Q: What does MACE-MPA-0 (machine-learned potential) give for Si₃Ge₃Sn₂ in Pm ((1,1) superlattice)?
A: The G_Hill is 31.17 GPa, the aggregate Young's modulus Y (VRH) is 80.42 GPa, the Voigt-Reuss-Hill Poisson ratio ν_VRH is 0.290, the hardness (Vickers, empirical estimate) is 4.707 GPa, the polycrystalline P-wave velocity is 4.855 km s⁻¹ and the polycrystalline transverse sound velocity is 2.640 km s⁻¹.

In the lab, WS2 (P63/mmc) shows a Young's modulus of 302.4 GPa (monolayer).
Task: estimate the LDA result for tungsten(IV) sulfide (WS₂) in P6₃/mmc.
Answer: G_Hill 48.92 GPa, aggregate Young's modulus Y (VRH) 116.8 GPa, elastic stiffness c11 265.2 GPa, elastic stiffness c12 57.41 GPa, elastic stiffness c13 11.06 GPa and elastic stiffness c33 54.09 GPa